First-principles data

According to r2SCAN meta-GGA, nickel diffusion via vacancies in hexagonal niobium disilicide (P6₂22, hexagonal) (Nb-site species + V_Nb pair, chemical-potential range cut off by elemental precipitation or spontaneous vacancies, stability against other compounds not imposed) (remark: this method missed its lab check; an upper bound; diffusion in real samples may be far faster) has a Q with thermal equilibrium vacancies (Nb-rich limit) of 8.30 eV and a Q with thermal equilibrium vacancies (Si-rich limit) of 6.69 eV.
At the r2SCAN meta-GGA level, platinum diffusion via vacancies in tetragonal Ti₂CN (I4₁/amd, tetragonal) (alloy with ordered site occupancy, diffusing atom at a Ti lattice site, forming a pair with a missing Ti atom) (remark: this method missed its lab check; diffusion in real samples may be far faster) shows a diffusion activation energy at the equilibrium vacancy concentration, bulk Ti reference of 8.82 eV.